First-principles data

Compound & Case & Method & Attractive force drawing SiF back to the surface after 109.4 fs [eV/Å] & Attractive force drawing SiF back to the surface after 135.55 fs [eV/Å] \\
\hline
F/Si(100) at a coverage of 5.1 nm⁻² (substrate initially bare with p(2×2) buckled dimers) & recoil ejection of SiF from the surface, single trajectory, recoil energy 8.243 eV, whole SiF group kicked along the outward surface normal, 3 Si–Si bonds to the surface, group's Si atom 1.51 Å below the topmost atom, 1.18 nm² cell, 0 K & r²SCAN molecular dynamics & 0.61 & 0.39 \\